Calculated properties

orthorhombic PtSn4 in Ccce by PBEsol => near-Fermi-level density of states (DOS, window half-width ≈ 0.2 eV) 0.315 states/eV per atom